Simulation summary

We ran r2SCAN meta-GGA on Pt5Zn3 (R-3m, no. 166) (constrained to the Pt5Au3 lattice) and found that its mean distance to the closest neighbouring atom is 2.824 Å and its ⟨d⟩ from the Zn site to its 12 NNs is 2.832 Å.
We ran r2SCAN+rVV10 on ZrSn3S7Te (P3m1, no. 156) (constrained to the TiSn3S7Te lattice) and found that its mean distance to the closest neighbouring atom is 2.592 Å and its ⟨d⟩ from the Zr site to its 6 NNs is 2.561 Å.
We ran r2SCAN+rVV10 on MoPtSe2Te2 (P-3m1, no. 164) (constrained to the HfPtSe2Te2 lattice) and found that its mean distance to the closest neighbouring atom is 2.661 Å and its ⟨d⟩ from the Mo site to its 6 NNs is 2.780 Å.
When La2In2SeS5 (Cm, no. 8) (constrained to the Y2In2SeS5 lattice) is calculated with HSE06+D3, the mean distance to the closest neighbouring atom is 2.559 Å and the ⟨d⟩ from the La site to its 6 NNs is 2.848 Å.